DFT results

| formula | space group | theory | formation energy [eV per atom] |
|---|---|---|---|
| CoSc3Ge2 | Pnma, orthorhombic | r²SCAN | -0.74 |
| RhMnSb6 | C2/m, monoclinic | r2SCAN+rVV10 | -0.24 |
| Ti8VSn2 | Immm | r²SCAN | -0.18 |
| Tl2CaNpS4 | P2/m | r2SCAN+rVV10 | -1.49 |